formula; symmetry; theory; mean linear thermal expansion at 300 K by r2SCAN [10⁻⁶/K]; mean linear thermal expansion from 300 to 1000 K by r2SCAN [10⁻⁶/K]; mean Grüneisen parameter at 300 K by r2SCAN; thermal pressure coefficient at 300 K by r2SCAN [MPa/K]
O3-NaScO2; R-3m; r2SCAN, quasi-harmonic to first order; 13.5; 15.3; 1.53; 4.33